Sc3 Se4 Te2 Tl3 [C2/m, monoclinic], temperature: 900, bands: hse06, carriers: electrons, doping: 19 by AMSET without the carriers' screening of phonons (r²SCAN's bands fitted to HSE06's, with spin-orbit coupling) -> Seebeck coefficient with 10¹⁹ electrons per cm³ at 900 K by AMSET -467 μV/K, peak power factor with electrons at 900 K by AMSET 4.2 μW/(cm K²), peak power factor with electrons at 900 K by AMSET along the best axis 5.9 μW/(cm K²), ratio of the best axis's peak power factor with electrons at 900 K by AMSET to the worst axis's at that doping 2.1, peak figure of merit with electrons at 900 K for an assumed lattice 0.32
O2 Pd1 Zn1 [P4_2/mmc, tetragonal], temperature: 900, bands: hse06, carriers: electrons, doping: 19 by AMSET without the carriers' screening of phonons (r²SCAN's bands fitted to HSE06's, with spin-orbit coupling) -> Seebeck coefficient with 10¹⁹ electrons per cm³ at 900 K by AMSET -531 μV/K, peak power factor with electrons at 900 K by AMSET 10.6 μW/(cm K²), peak power factor with electrons at 900 K by AMSET along the best axis 10.9 μW/(cm K²), ratio of the best axis's peak power factor with electrons at 900 K by AMSET to the worst axis's at that doping 1.1, peak figure of merit with electrons at 900 K for an assumed lattice 0.71